## TiNbGe2Si2 in C2, monoclinic, +1% uniaxial strain parallel to [100]
PET-MAD-S 1.6 (machine-learned potential) results
V/N: 15.2 Å³ per atom

## Co3NiHf4 in Im-3m, cubic
PET-OMat-S (machine-learned potential) results
V/N: 15.7 Å³ per atom

## Ge3Si in P3m1, trigonal, (0001) in-plane biaxial strain of -1.5%
DFT-r2SCAN results
V/N: 21.4 Å³ per atom

## Al3GaO6 in R3, rhombohedral
SevenNet-l3i5+D3(BJ) (machine-learned potential) results
V/N: 8.9 Å³ per atom